Simulation summary

Compound  Symmetry  Theory  Remark  E_form [eV/atom]  expt.
TiW2NbSi4  Pmm2  GGA-PBEsol  -  -0.31  -
Ga2In2TeS3Se2  P1  revTPSS  doubtful: it includes the strain energy of another functional's geometry  -0.50  -
Zn2Ga  P-3m1  HSE  doubtful: it includes the strain energy of another functional's geometry  0.04  -
tantalum(IV) carbide  P-62m  GGA-PBEsol  -  -0.15  TaC (Fm-3m): formation enthalpy = -34.6 kcal/mol (298 K)
Pb6HfO8  Fm-3m  r²SCAN+rVV10  -  -1.58  -
Ca3Fe2PbO9  P-3m1  GGA-PBEsol  -  -1.88  -
KAg3Se2  P-3m1  r²SCAN+D3(BJ)  doubtful: it includes the strain energy of another functional's geometry  -0.42  -
strontium hafnium selenide  P-1  PET-MAD-S 1.6 (machine-learned potential)  -  -1.80  -
K2Mg3GeP4  C222  PBEsol+D3(BJ)  -  -0.51  -
Pd7Al  Fm-3m  HSE  doubtful: it includes the strain energy of another functional's geometry  -0.41  -
TiNbWAl  P4mm  vdW-DF3-opt2  -  -0.23  -
Ni2MoWGe4Si4  C222  PET-OMat-S (machine-learned potential)  -  0.11  -
Y2LaNi  P4mm  DFT-LDA  -  -0.10  -
Ca3MgCu2  P4/mmm  r²SCAN  -  -0.01  -
In3Al2As2Sb3  R3m  SOGGA11  -  -0.11  -
Rh8CuAu  P4/m  LAK  doubtful: it includes the strain energy of another functional's geometry  0.10  -
RbKSeS  P3m1  GGA-PBEsol  -  -0.93  -
V2Co3  I4/mmm  PET-OMat-S (machine-learned potential)  -  -0.07  -
Sc2SeS  P63/mmc  HSE  -  -1.96  -
PdInSn  P42/mmc  r²SCAN  -  -0.44  -
Ba2MgCaSe4  P2/m  GGA-PBEsol  -  -1.79  -
Nb4Ni  C2/m  HSE  -  0.08  -
AlGa3P3As  Pm  GGA-PBEsol  -  -0.41  -
Pt4Ni6LiAu  I4/mmm  AM05  doubtful: it includes the strain energy of another functional's geometry  -0.08  -
Cu3Ni  P6_3/mmc  MS-B86bl  doubtful: it includes the strain energy of another functional's geometry  0.04  -
Mg2VO4  C2/m  OFR2  -  -2.57  -
MnP-type tungsten monophosphide  -  r²SCAN  -  -0.39  -
Hf2NbSb  P4/mmm  WC  doubtful: it includes the strain energy of another functional's geometry  -0.34  -
SnZrPb2O7  C2  DFT-LDA  doubtful: it includes the strain energy of another functional's geometry  -1.85  -
WCo  P4/mmm  r²SCAN  -  0.18  -
Cd2OTe  Pnma  HSE  -  -0.66  -
V6RhSi  Pm-3  vdW-DF3-opt1  -  -0.39  -